DFT results

- MnP-type PtSi(001) surface, 5.9 Å slab: DFT-PBEsol E$_{surf}$ 1.70 J/m2